* MgIrRuFeC (space group #47): r2SCAN (remark: not the ground state) cell volume per atom 13 Å³/atom